GGA-PBE run on trigonal BiCs3SbI9 in #156 finished: calculated min. direct gap = 1.817 eV